When Na3SbO(131) [#36] is calculated with r2SCAN+rVV10 (remark: may be polar), the surface energy γ is 0.46 J/m2.
When Na2Sn3O7 [#2] is calculated with hybrid DFT (HSE06), the theoretical VBM–CBM gap is 3.94 eV.
We ran DFT (r2SCAN) on CuTiRuO6(110) [#33] and found that its surface energy γ is 1.00 J/m2.
When ZrMnAl [#63] is calculated with DFT (r2SCAN), the theoretical density is 5.54 g/cm3, the decomposition energy ΔEd (compound minus competing phases) is 25 meV atom⁻¹, the crystal binding energy relative to isolated atoms is 4.59 eV/atom and the total DOS at the Fermi energy is 0.75 per eV per atom.
We ran DFT (r2SCAN) on sodium(301) [#136] and found that its electron work function is 2.65 eV. As measured, Na (Im-3m) has a work function of 2.7 eV (polycrystal, preferred literature value).
When SrCu2Te2 [#62] is calculated with r2SCAN+rVV10, the net spin moment is 0.00 μ_B/atom.
We ran r2SCAN+rVV10 on CaHf2N3 [#164] and found that its theoretical VBM–CBM gap is 0.00 eV.
We ran DFT (r2SCAN) on δ-Ni2Al3(02-21) (spin-unpolarized) and found that its electron work function is 4.23 eV.
We ran hybrid DFT (HSE06) on LiCd2In5As4Te4 [#113] and found that its theoretical VBM–CBM gap is 0.38 eV.
We ran DFT (r2SCAN) on Cu13Ta3Nb9O36 [#1] and found that its theoretical density is 5.52 g/cm3, its decomposition energy ΔEd (compound minus competing phases) is 53 meV atom⁻¹, its crystal binding energy relative to isolated atoms is 5.97 eV/atom and its total DOS at the Fermi energy is 0.19 per eV per atom.
When silicon dioxide [#229] is calculated with DFT (r2SCAN), the theoretical density is 1.65 g/cm3, the decomposition energy ΔEd (compound minus competing phases) is 26 meV atom⁻¹ and the crystal binding energy relative to isolated atoms is 6.44 eV/atom. Experimentally, SiO2 (amorphous) has a cohesive energy of 1851.5 kJ/mol, or 6.3967 eV per atom (298 K, enthalpy of atomisation from thermochemical data). Experimentally, SiO2 (hexagonal quartz-like) has a density of 2.65 g/cm³.
When BiIF2 [P-3m1] is calculated with r2SCAN+rVV10, the theoretical density is 6.80 g/cm3, the decomposition energy ΔEd (compound minus competing phases) is 135 meV atom⁻¹ and the crystal binding energy relative to isolated atoms is 3.26 eV/atom.
We ran r2SCAN+rVV10 on Li2CdSnS4 [#12] and found that its modulus of rigidity is 13 GPa and its elastic modulus (E) is 34 GPa.
When Zr2Se [#58] is calculated with r2SCAN+rVV10, the modulus of rigidity is 62 GPa and the elastic modulus (E) is 161 GPa.
When the (001) surface of InBrF2 [P42/mnm] is calculated with G0W0@r2SCAN, with the vacuum from r2SCAN, the G0W0 ionization potential is 9.76 eV and the electron affinity from one-shot GW is 5.32 eV.
When Mn5O8 [#186] is calculated with r2SCAN+U, the modulus of rigidity is 51 GPa and the elastic modulus (E) is 139 GPa.